Calculated properties

Mg on one Si site 5.4 Å below the Si-terminated C49-TiSi₂(021) surface, a < c < b setting by r2SCAN+rVV10 on rescaled rev-vdW-DF2 geometries (remark: the same calculation in rev-vdW-DF2 missed its lab check on pure metals; the real surface would probably be partly covered by its own adatoms) → Mg-for-Si substitution energy vs. solid magnesium and silicon 1.26 eV